Within optB88-vdW//rev-vdW-DF2, atomic I adsorbed on Si-terminated TaSi2(10-12) precovered with 6.5 I per nm² (simulation cell of 1.53 nm² in the surface plane) (remark: the same calculation in rev-vdW-DF2 missed its lab check on clean surfaces; the search may have missed a lower arrangement of the layer) is found to have an adsorption energy E_ads (negative = bound) of -1.22 eV.

Within transition-state theory on r²SCAN+rVV10, the reaction Cl* + BuSH → SBu* + HCl (BuSH = butanethiol) on α-cristobalite SiO2(101) surface with 4.9 Cl atoms per nm² (10 Pa gas pressure, 1.63 nm² cell) (remark: this method missed its lab check on sticking probabilities) is found to have a log10(r_net / s⁻¹) per site at 150 °C, competing reactions neglected of -14.1, a log10(r_net / s⁻¹) per site at 250 °C, competing reactions neglected of -11.6, a log10(r_net / s⁻¹) per site at 350 °C, competing reactions neglected of -9.9 and a log10(r_net / s⁻¹) per site at 450 °C, competing reactions neglected of -8.7.

Within LAK on r²SCAN geometries, a Zn atom (bonded to 5 O at 1.95 to 2.13 Å) in a-InGaZnO4 at a low density of 4.75 g/cm³ (sample 1, generated by quenching, no defect introduced) (remark: such values missed their lab check; a learned potential made the glass) is found to have a ⁶⁷Zn quadrupolar coupling constant C_Q of 19.1 MHz.

Within rev-vdW-DF2, CH3C(O)CHC(CH2)O* dissociation to CH2C(O)CHC(CH2)O* + H* at the (321) surface of molybdenum (remark: not checked against measurements) is found to have a reaction energy with each species adsorbed separately of -0.37 eV.